Simulation summary

- ZrGe (space group Pnma), Al substituting for Ge, 1 in 16: PET-OMat-S (machine-learned potential) substitution energy E_sub 0.31 eV
- BaAuGe (space group P63/mmc), In substituting for Au, 1 in 8: DFT-HSE06 (remark: doubtful) substitution energy E_sub -0.19 eV
- TaSi2 (space group P3212), W substituting for Si, 1 in 18: OFR2 (remark: doubtful: it includes the strain energy of another functional's geometry) substitution energy E_sub 2.42 eV
- Ca8PtIn2 (space group #2), Ga_{In} defect, substituted fraction x = 1/6: DFT-r2SCAN substitution energy E_sub 0.30 eV
- L12 CoPt3, vanadium at the cobalt position, substituted fraction x = 1/8: DFT (LDA) (remark: doubtful: it includes the strain energy of another functional's geometry) substitution energy E_sub -1.77 eV
- Sc5Ge2Te2 (space group #64), As_{Ge} defect, substituted fraction x = 1/8: DFT (LDA) (remark: doubtful: it includes the strain energy of another functional's geometry) substitution energy E_sub -0.80 eV
- Au4CuSn3 (space group P-6m2), Ni substituting for Cu, 1 in 4: DFT-HSE06 substitution energy E_sub 0.80 eV
- M-yttrium niobate, Sr_{Y} defect, substituted fraction x = 1/8: DFT-HSE06 (remark: doubtful: it includes the strain energy of another functional's geometry) substitution energy E_sub 5.71 eV
- CsLa2CuSe4 (space group #63), P_{Se} defect (next to 1 Cu), substituted fraction x = 1/16: BEEF-vdW (remark: doubtful: it includes the strain energy of another functional's geometry) substitution energy E_sub 2.25 eV
- AgIn3Sn2S8 (space group #160), Te_{S} defect (next to 1 Ag, 2 In and 1 Sn), substituted fraction x = 1/16: DFT-HSE06 substitution energy E_sub 0.63 eV
- YRu4P2 (space group #136), Cu_{Ru} defect, substituted fraction x = 1/16: DFT-PBEsol substitution energy E_sub 0.53 eV
- Ca3Mg4Sc (space group #123), Na_{Ca} defect (next to 5 Ca, 8 Mg and 1 Sc), substituted fraction x = 1/12: PET-OMat-S (machine-learned potential) substitution energy E_sub 0.54 eV
- SnS2 (space group I41/amd), Re substituting for Sn, 1 in 8: AM05 (remark: doubtful: it includes the strain energy of another functional's geometry) substitution energy E_sub 1.07 eV
- Ti3SiO8 (space group #8), Hf_{Ti} defect (5-fold site), substituted fraction x = 1/9: DFT-HSE06 (remark: doubtful: two programs disagree under PBEsol) substitution energy E_sub -0.27 eV
- Ir3PtCu4 (space group #12), Au_{Cu} defect (next to 6 Cu and 6 Ir), substituted fraction x = 1/16: DFT-HSE06 substitution energy E_sub 0.20 eV
- TiVS3 (space group #11), P_{S} defect (4-fold site), substituted fraction x = 1/18: DFT (LDA) (remark: doubtful: it includes the strain energy of another functional's geometry) substitution energy E_sub 1.65 eV